DFT results

* H-covered Si(100)-(2×1) at 1 ML (one H per dimer atom), reaction Si-H* + MoCl5 → Si-MoCl4* + HCl (ligand exchange on a hydrogen-ended surface), surface supercell of 1.18 nm²: rev-vdW-DF2//r2SCAN+rVV10 (remark: not checked against measurements) activation barrier (from the adsorbed state) 0.73 eV, transition-state energy (relative to the separated reactants) 0.03 eV, reverse barrier (from the adsorbed products) 0.44 eV, overall barrier (largest rise from any state to a later one, desorption included) 0.73 eV
* amorphous SiO2 with 4.1 OH per nm², reaction O-H* + BCl3 → O-BCl2* + HCl (first ligand exchange), 1.45 nm² cell: rev-vdW-DF2//r2SCAN+rVV10 (remark: r2SCAN+rVV10 missed its lab check on barriers; one patch of a glass that a learned potential made) activation barrier (from the adsorbed state) 0.30 eV, transition-state energy (relative to the separated reactants) -0.41 eV, reverse barrier (from an intermediate) 0.34 eV, overall barrier (largest rise from any state to a later one, desorption included) 0.33 eV